{"compound": "initially bare Al(100), after adsorbing 12.6 Cl per nm²", "system": "1.27 nm² cell", "method": "r2SCAN+rVV10", "remark": "a rebuilt layer, which a real surface needn't reach", "mean net atomic charge (Bader) before modification, surface Al that gains 1 added Cl neighbors [e]": 0.00, "mean Al–Al back-bond length before modification, for back bonds that stay intact, surface Al bonded to 1 of the added Cl [Å]": 2.843, "mean Al–Al back-bond length after modification, intact back bonds of surface Al bonded to 1 added Cl [Å]": 2.809}
{"compound": "initially bare (10-10)-oriented GaN after a surface uptake of 1.0 × 10¹⁴ HF/cm²", "system": "0.99 nm² cell", "method": "r2SCAN+rVV10", "mean net atomic charge (Bader) before modification, surface Ga that gains 1 added F neighbors [e]": 1.55, "post-modification mean Bader charge of surface Ga bound to 1 added F [e]": 1.81, "mean Ga–N back-bond length before modification, for back bonds that stay intact, surface Ga bonded to 1 of the added F [Å]": 1.867, "mean bond distance from surface Ga carrying 1 added F to its back-bonded N neighbours, intact bonds, after modification [Å]": 1.938}
{"compound": "Cl-terminated Si(111) (one Cl per top Si atom) with 5.2 Cl per nm² replaced by F", "system": "1.15 nm² cell", "method": "r2SCAN+rVV10", "mean net atomic charge (Bader) before modification, surface Si that gains 1 added F neighbors [e]": 0.71, "post-modification mean Bader charge of surface Si bound to 1 added F [e]": 0.88, "mean Si–Si back-bond length before modification, for back bonds that stay intact, surface Si bonded to 1 of the added F [Å]": 2.349, "mean Si–Si back-bond length after modification, intact back bonds of surface Si bonded to 1 added F [Å]": 2.347}
{"compound": "initially clean TiN(100) after adsorption of 8.4 O atoms per nm²", "system": "0.71 nm² cell", "method": "r2SCAN+rVV10", "remark": "a rebuilt layer, which a real surface needn't reach; the slab may be too thin", "mean Bader charge before the modification, lifted surface Ti bonded to 4 O of the added atoms [e]": 1.84, "mean q_Bader(Ti) after modification, lifted surface Ti bonded to 4 added O atoms [e]": 2.25, "mean bond length before surface treatment for the retained back bonds to nitrogen of a lifted surface titanium atom binding 4 added O [Å]": 2.115, "average length of the intact Ti–N back bonds after surface modification (lifted surface Ti bonded to 4 added O) [Å]": 1.908}
{"compound": "initially bare Cu(110), after adsorbing 16.7 F per nm²", "system": "0.72 nm² cell", "method": "r2SCAN+rVV10", "remark": "a rebuilt layer, which a real surface needn't reach", "mean net atomic charge (Bader) before modification, surface Cu that gains 1 added F neighbors [e]": -0.01, "post-modification mean Bader charge of surface Cu bound to 1 added F [e]": 0.21, "mean Cu–Cu back-bond length before modification, for back bonds that stay intact, surface Cu bonded to 1 of the added F [Å]": 2.518, "mean Cu–Cu back-bond length after modification, intact back bonds of surface Cu bonded to 1 added F [Å]": 2.517}
{"compound": "initially clean diamond(100)-(2×1) with symmetric dimers after adsorption of 23.7 O atoms per nm²", "system": "1.01 nm² cell", "method": "r2SCAN+rVV10", "remark": "a rebuilt layer, which a real surface needn't reach; r2SCAN+rVV10's magnetism here may be an artefact", "mean net atomic charge (Bader) before modification, surface C that gains 1 added O neighbors [e]": 0.00, "post-modification mean Bader charge of surface C bound to 1 added O [e]": 0.71, "mean C–C back-bond length before modification, for back bonds that stay intact, surface C bonded to 1 of the added O [Å]": 1.520, "mean C–C back-bond length after modification, intact back bonds of surface C bonded to 1 added O [Å]": 1.542}
{"compound": "0.9 HCl/nm² adsorbed on hydroxylated monoclinic HfO2(001) with an initial bridging-OH coverage of 7.6 nm⁻²", "system": "1.05 nm² cell", "method": "r2SCAN+rVV10", "mean net atomic charge (Bader) before modification, surface O that gains 1 added H neighbors [e]": -1.28, "post-modification mean Bader charge of surface O bound to 1 added H [e]": -1.32, "mean O–Hf back-bond length before modification, for back bonds that stay intact, surface O bonded to 1 of the added H [Å]": 1.985, "mean bond distance from surface O carrying 1 added H to its back-bonded Hf neighbours, intact bonds, after modification [Å]": 2.153}
{"compound": "initially clean NiAl(110) after adsorption of 1.1 Br atoms per nm²", "system": "0.92 nm² cell", "method": "r2SCAN+rVV10", "mean net atomic charge (Bader) before modification, surface Al that gains 1 added Br neighbors [e]": 1.51, "post-modification mean Bader charge of surface Al bound to 1 added Br [e]": 1.75, "mean Al–Ni back-bond length before modification, for back bonds that stay intact, surface Al bonded to 1 of the added Br [Å]": 2.508, "mean bond distance from surface Al carrying 1 added Br to its back-bonded Ni neighbours, intact bonds, after modification [Å]": 2.507}
{"compound": "initially clean RuAl(110) after adsorption of 23.9 F atoms per nm²", "system": "1.00 nm² cell", "method": "r2SCAN+rVV10", "remark": "a rebuilt layer, which a real surface needn't reach; r2SCAN+rVV10's magnetism here may be an artefact", "mean Bader charge before the modification, lifted surface Al bonded to 4 F of the added atoms [e]": 1.72, "mean q_Bader(Al) after modification, lifted surface Al bonded to 4 added F atoms [e]": 2.63}
{"compound": "4H-SiC(0001), with one H on each top Si atom, after adsorbing 8.1 H per nm²", "system": "0.98 nm² cell", "method": "r2SCAN+rVV10", "remark": "a rebuilt layer, which a real surface needn't reach; on the hexagonally stacked one of this polytype's two terraces", "mean net atomic charge (Bader) before modification, surface C that gains 1 added H neighbors [e]": -2.89, "post-modification mean Bader charge of surface C bound to 1 added H [e]": -2.20, "mean C–Si back-bond length before modification, for back bonds that stay intact, surface C bonded to 1 of the added H [Å]": 1.883, "mean bond distance from surface C carrying 1 added H to its back-bonded Si neighbours, intact bonds, after modification [Å]": 1.866}
{"compound": "a rearranged form of amorphous Al2O3 with OH, after adsorbing 0.9 HCl per nm²", "system": "1.11 nm² cell", "method": "r2SCAN+rVV10", "remark": "a rebuilt layer, which a real surface needn't reach; one patch of a glass that a learned potential made", "mean net atomic charge (Bader) before modification, surface Al that gains 1 added Cl neighbors [e]": 2.59, "post-modification mean Bader charge of surface Al bound to 1 added Cl [e]": 2.58, "mean Al–O back-bond length before modification, for back bonds that stay intact, surface Al bonded to 1 of the added Cl [Å]": 1.921, "mean bond distance from surface Al carrying 1 added Cl to its back-bonded O neighbours, intact bonds, after modification [Å]": 1.923}
{"compound": "rearranged model of NH2- and NH-bearing amorphous Si3N4 with HCl adsorbed at an areal density of 3.4 nm⁻²", "system": "1.16 nm² cell", "method": "r2SCAN+rVV10", "remark": "a rebuilt layer, which a real surface needn't reach; one patch of a glass that a learned potential made", "mean Bader charge before the modification, lifted surface N bonded to 1 H of the added atoms [e]": -2.40, "mean q_Bader(N) after modification, lifted surface N bonded to 1 added H atoms [e]": -2.08, "mean bond length before surface treatment for the retained back bonds to silicon of a lifted surface nitrogen atom binding 1 added H [Å]": 1.721, "average length of the intact N–Si back bonds after surface modification (lifted surface N bonded to 1 added H) [Å]": 1.684}
{"compound": "Cl-covered Pt(110) at a coverage of 2.3 Cl atoms/nm², starting from the clean surface", "system": "0.87 nm² cell", "method": "r2SCAN+rVV10", "remark": "its electronic state is in doubt; r2SCAN+rVV10's magnetism here may be an artefact", "mean net atomic charge (Bader) before modification, surface Pt that gains 1 added Cl neighbors [e]": -0.03, "post-modification mean Bader charge of surface Pt bound to 1 added Cl [e]": 0.12, "mean Pt–Pt back-bond length before modification, for back bonds that stay intact, surface Pt bonded to 1 of the added Cl [Å]": 2.706, "mean Pt–Pt back-bond length after modification, intact back bonds of surface Pt bonded to 1 added Cl [Å]": 2.730}
{"compound": "rearranged form of fluorinated β-Ga2O3(010), with terminal F and bridging F, after replacing 2.9 O per nm² by 2 F each", "system": "1.37 nm² cell", "method": "r2SCAN+rVV10", "remark": "a rebuilt layer, which a real surface needn't reach", "mean net atomic charge (Bader) before modification, surface Ga that gains 1 added F neighbors [e]": 2.03, "post-modification mean Bader charge of surface Ga bound to 1 added F [e]": 2.07, "average length of intact back bonds to F and O before modification, for surface Ga that bonds to 1 added F [Å]": 1.945, "average length of intact back bonds to F and O after modification, for surface Ga bonded to 1 added F [Å]": 1.938}
{"compound": "initially bare (10-10) surface of AlN after replacing 4.3 N per nm² with 3 F each", "system": "0.93 nm² cell", "method": "r2SCAN+rVV10", "remark": "a rebuilt layer, which a real surface needn't reach", "mean net atomic charge (Bader) before modification, surface Al that gains 1 added F neighbors [e]": 2.48, "post-modification mean Bader charge of surface Al bound to 1 added F [e]": 2.52, "mean Al–N back-bond length before modification, for back bonds that stay intact, surface Al bonded to 1 of the added F [Å]": 1.866, "mean bond distance from surface Al carrying 1 added F to its back-bonded N neighbours, intact bonds, after modification [Å]": 1.856}
{"compound": "F-covered Ir(111) at a coverage of 15.7 F atoms/nm², starting from the clean surface", "system": "0.76 nm² cell", "method": "r2SCAN+rVV10", "mean net atomic charge (Bader) before modification, surface Ir that gains 1 added F neighbors [e]": -0.07, "post-modification mean Bader charge of surface Ir bound to 1 added F [e]": 0.46, "mean Ir–Ir back-bond length before modification, for back bonds that stay intact, surface Ir bonded to 1 of the added F [Å]": 2.699, "mean Ir–Ir back-bond length after modification, intact back bonds of surface Ir bonded to 1 added F [Å]": 2.689}
{"compound": "Si0.5Ge0.5(100)-(2×1), with one H on each dimer atom, after adsorbing 0.8 HF per nm²", "system": "1.23 nm² cell", "method": "r2SCAN+rVV10", "remark": "a rebuilt layer, which a real surface needn't reach; one random arrangement of the alloy", "mean net atomic charge (Bader) before modification, surface Ge that gains 1 added H neighbors [e]": 0.14, "post-modification mean Bader charge of surface Ge bound to 1 added H [e]": 0.51, "mean length of the intact back bonds to Ge, Si before the modification (surface Ge bonded to 1 H of the added atoms) [Å]": 2.421, "mean length of the intact back bonds to Ge, Si after the modification (surface Ge bonded to 1 H of the added atoms) [Å]": 2.408}
{"compound": "initially bare Ni(110), after adsorbing 11.8 H per nm²", "system": "0.68 nm² cell", "method": "r2SCAN+rVV10", "remark": "its electronic state is in doubt", "mean net atomic charge (Bader) before modification, surface Ni that gains 1 added H neighbors [e]": -0.03, "post-modification mean Bader charge of surface Ni bound to 1 added H [e]": 0.08, "mean Ni–Ni back-bond length before modification, for back bonds that stay intact, surface Ni bonded to 1 of the added H [Å]": 2.443, "mean Ni–Ni back-bond length after modification, intact back bonds of surface Ni bonded to 1 added H [Å]": 2.446}
{"compound": "HF-treated amorphous InGaZnO4 (bare before treatment, 1.7 HF/nm² adsorbed)", "system": "1.16 nm² cell", "method": "r2SCAN+rVV10", "remark": "a rebuilt layer, which a real surface needn't reach; one patch of a glass that a learned potential made", "mean net atomic charge (Bader) before modification, surface In that gains 1 added F neighbors [e]": 1.92, "post-modification mean Bader charge of surface In bound to 1 added F [e]": 1.99, "mean In–O back-bond length before modification, for back bonds that stay intact, surface In bonded to 1 of the added F [Å]": 2.092, "mean bond distance from surface In carrying 1 added F to its back-bonded O neighbours, intact bonds, after modification [Å]": 2.129}
{"compound": "initially bare rutile SnO2(110), after replacing 3.1 O per nm² by 2 Cl each", "system": "1.29 nm² cell", "method": "r2SCAN+rVV10", "remark": "sensitive to the slab's thickness", "mean net atomic charge (Bader) before modification, surface Sn that gains 1 added Cl neighbors [e]": 2.55, "post-modification mean Bader charge of surface Sn bound to 1 added Cl [e]": 2.52, "mean Sn–O back-bond length before modification, for back bonds that stay intact, surface Sn bonded to 1 of the added Cl [Å]": 2.070, "mean bond distance from surface Sn carrying 1 added Cl to its back-bonded O neighbours, intact bonds, after modification [Å]": 2.072}
{"compound": "fluorinated MgO(111) with 13.1 bridging F atoms per nm², in which 1.1 O atoms per nm² are then each replaced by 2 F", "system": "0.92 nm² cell", "method": "r2SCAN+rVV10", "remark": "a rebuilt layer, which a real surface needn't reach", "mean net atomic charge (Bader) before modification, surface Mg that gains 1 added F neighbors [e]": 1.75, "post-modification mean Bader charge of surface Mg bound to 1 added F [e]": 1.76, "average length of intact back bonds to F and O before modification, for surface Mg that bonds to 1 added F [Å]": 2.066, "average length of intact back bonds to F and O after modification, for surface Mg bonded to 1 added F [Å]": 2.044}
{"compound": "initially bare wurtzite ZnO(10-10) with 3.0 O/nm² each replaced by 2 F", "system": "1.34 nm² cell", "method": "r2SCAN+rVV10", "mean net atomic charge (Bader) before modification, surface Zn that gains 1 added F neighbors [e]": 1.27, "post-modification mean Bader charge of surface Zn bound to 1 added F [e]": 1.32, "mean Zn–O back-bond length before modification, for back bonds that stay intact, surface Zn bonded to 1 of the added F [Å]": 1.946, "mean bond distance from surface Zn carrying 1 added F to its back-bonded O neighbours, intact bonds, after modification [Å]": 1.948}
{"compound": "fluorinated monoclinic ZrO2(001) with 7.5 bridging F/nm², after adsorption of 0.9 HF/nm²", "system": "1.07 nm² cell", "method": "r2SCAN+rVV10", "mean net atomic charge (Bader) before modification, surface O that gains 1 added H neighbors [e]": -1.19, "post-modification mean Bader charge of surface O bound to 1 added H [e]": -1.26, "mean O–Zr back-bond length before modification, for back bonds that stay intact, surface O bonded to 1 of the added H [Å]": 1.951, "mean bond distance from surface O carrying 1 added H to its back-bonded Zr neighbours, intact bonds, after modification [Å]": 2.120}
{"compound": "initially clean NiSi(010) (Pnma setting, b the shortest axis) after adsorption of 10.6 I/nm²", "system": "1.13 nm² cell", "method": "r2SCAN+rVV10", "remark": "a rebuilt layer, which a real surface needn't reach; the starting surface has a lower form", "mean net atomic charge (Bader) before modification, surface Si that gains 1 added I neighbors [e]": 0.37, "post-modification mean Bader charge of surface Si bound to 1 added I [e]": 0.67, "average length of intact back bonds to Ni and Si before modification, for surface Si that bonds to 1 added I [Å]": 2.355, "average intact back-bond distance to Ni and Si on the modified surface, for surface Si coordinated by 1 added I [Å]": 2.315}
{"compound": "a rearranged form of amorphous SiO2 with OH, after adsorbing 2.8 HCl per nm²", "system": "1.45 nm² cell", "method": "r2SCAN+rVV10", "remark": "a rebuilt layer, which a real surface needn't reach; one patch of a glass that a learned potential made", "mean Bader charge before the modification, lifted surface O bonded to 2 H of the added atoms [e]": -1.45, "mean q_Bader(O) after modification, lifted surface O bonded to 2 added H atoms [e]": -1.23}
{"compound": "fluorinated TiO2(110) (rutile, rearranged, with terminal F and μ-F) + 5.2 adsorbed HF per nm²", "system": "1.15 nm² cell", "method": "r2SCAN+rVV10", "remark": "a rebuilt layer, which a real surface needn't reach; sensitive to the slab's thickness", "mean Bader charge before the modification, lifted surface Ti bonded to 2 F of the added atoms [e]": 2.40, "mean q_Bader(Ti) after modification, lifted surface Ti bonded to 2 added F atoms [e]": 2.50, "mean length of the intact back bonds to F, O before the modification (lifted surface Ti bonded to 2 F of the added atoms) [Å]": 2.043, "mean length of the intact back bonds to F, O after the modification (lifted surface Ti bonded to 2 F of the added atoms) [Å]": 2.005}
{"compound": "initially bare InP(110), after adsorbing 6.1 HBr per nm²", "system": "1.47 nm² cell", "method": "r2SCAN+rVV10", "remark": "a rebuilt layer, which a real surface needn't reach", "mean net atomic charge (Bader) before modification, surface In that gains 1 added Br neighbors [e]": 0.88, "post-modification mean Bader charge of surface In bound to 1 added Br [e]": 1.10, "mean In–P back-bond length before modification, for back bonds that stay intact, surface In bonded to 1 of the added Br [Å]": 2.522, "mean bond distance from surface In carrying 1 added Br to its back-bonded P neighbours, intact bonds, after modification [Å]": 2.537}
{"compound": "initially bare bixbyite In2O3(111), after replacing 0.6 O per nm² by S", "system": "1.78 nm² cell", "method": "r2SCAN+rVV10", "mean net atomic charge (Bader) before modification, surface In that gains 1 added S neighbors [e]": 1.90, "post-modification mean Bader charge of surface In bound to 1 added S [e]": 1.80, "mean In–O back-bond length before modification, for back bonds that stay intact, surface In bonded to 1 of the added S [Å]": 2.166, "mean bond distance from surface In carrying 1 added S to its back-bonded O neighbours, intact bonds, after modification [Å]": 2.160}
{"compound": "initially clean Ge(100)-p(2×2) with buckled dimers after adsorption of 9.4 O atoms per nm²", "system": "1.28 nm² cell", "method": "r2SCAN+rVV10", "remark": "a rebuilt layer, which a real surface needn't reach", "mean net atomic charge (Bader) before modification, surface Ge that gains 2 added O neighbors [e]": 0.02, "post-modification mean Bader charge of surface Ge bound to 2 added O [e]": 1.26, "mean Ge–Ge back-bond length before modification, for back bonds that stay intact, surface Ge bonded to 2 of the added O [Å]": 2.477, "mean Ge–Ge back-bond length after modification, intact back bonds of surface Ge bonded to 2 added O [Å]": 2.490}
{"compound": "OH-covered bixbyite-type Y2O3(111) with 3.1 nm⁻² bridge-bonded OH, after one-for-one Cl-for-OH exchange of 3.1 OH nm⁻²", "system": "1.94 nm² cell", "method": "r2SCAN+rVV10", "mean net atomic charge (Bader) before modification, surface Y that gains 1 added Cl neighbors [e]": 2.22, "post-modification mean Bader charge of surface Y bound to 1 added Cl [e]": 2.21, "mean Y–O back-bond length before modification, for back bonds that stay intact, surface Y bonded to 1 of the added Cl [Å]": 2.277, "mean bond distance from surface Y carrying 1 added Cl to its back-bonded O neighbours, intact bonds, after modification [Å]": 2.268}